Computed values

Q: What does DFT-PBEsol give for the (110) surface plane of Co4CuGa5 intermetallic in P4/mmm (4.0 Å thick film) (remark: doubtful)?
A: The spin polarization around the Fermi energy is -67.80 %.

Task: estimate the DFT-PBEsol result for a ruthenium dopant on a titanium site in perovskite TiLaO3 in Pnma (site fraction 1/8).
Answer: spin polarization around the Fermi energy 18.49 %

Q: What does BLYP give for Se substituting for S (3-fold site) in Mo4GaS8 in F-43m (12.5% Se)?
A: The spin polarization around the Fermi energy is -9.15 %, the net spin magnetisation per cell is 0.814 μB and the maximum spin magnetic moment on a single atom is 0.176 μB.

Task: estimate the HSE03 result for a niobium dopant on a scandium site in Sc3Ir2CoSn3 intermetallic in P-62m (site fraction 1/9).
Answer: spin polarization around the Fermi energy 28.44 %

Q: What does HISS give for an iodine dopant on a tellurium site (6-fold site) in a sheet of GdTe3 (gadolinium telluride) (site fraction 1/24) (remark: doubtful)?
A: The spin polarization around the Fermi energy is 2.41 %.

Task: estimate the DFT-PBEsol result for the (111) surface of USn3 in Pm-3m (5.2 Å film) (remark: not the ground state).
Answer: spin polarization around the Fermi energy 61.23 %

Q: What does DFT-PBEsol give for the (0001) surface of Co4Ni3 in P63/m (9.9 Å film) (remark: doubtful)?
A: The spin polarization around the Fermi energy is -71.84 %.

Task: estimate the DFT-PBEsol result for the (100) surface plane of MnAu3 intermetallic in I4/mmm (6.0 Å thick film) (remark: doubtful).
Answer: spin polarization around the Fermi energy -27.62 %

Q: What does DFT-PBEsol give for a (001) thin film of Co2Ni intermetallic (slab thickness ca. 10 Å, Miller indices {100} in the underlying cubic lattice, Fe substitution at the outermost Co positions) (remark: doubtful)?
A: The spin polarization around the Fermi energy is -75.94 %.

Task: estimate the r2SCAN+rVV10 result for Mn substituting for Ru in RuO2 in P42/mnm (1 in 8).
Answer: spin polarization around the Fermi energy 9.73 % and maximum spin magnetic moment on a single atom 2.655 μB

Q: What does DFT-r2SCAN give for the (110) surface of CrIr in P4/mmm (5.6 Å film) (remark: doubtful: the run may have ended in a false, metastable or unconverged electronic or spin state)?
A: The spin polarization around the Fermi energy is 30.89 % and the maximum spin magnetic moment on a single atom is 3.247 μB.

Task: estimate the WC result for a neutral H interstitial in V3Co13 in Amm2 (32-atom cell) (remark: doubtful: the average over energy may be far from the value at the Fermi level itself, and can even change the other way).
Answer: spin polarization around the Fermi energy -24.44 %

Q: What does WC give for the (110) surface of RhPd4Ni4 in I4/mmm (11.2 Å film) (remark: doubtful)?
A: The spin polarization around the Fermi energy is -63.16 %.

Q: What does DFT-r2SCAN give for the (10-10) surface plane of Mg6MnGa2 intermetallic in P-62m (13.9 Å thick film) (remark: not the ground state; doubtful)?
A: The spin polarization around the Fermi energy is -19.06 %.

Q: What does r2SCAN+rVV10 give for the (100) surface of FePt2Ni in I-4m2 (5.6 Å film) (remark: doubtful)?
A: The spin polarization around the Fermi energy is -51.50 %.

Task: estimate the BEEF-vdW result for Co2CuAg4Al in P4mm (remark: doubtful).
Answer: spin polarization around the Fermi energy -34.19 %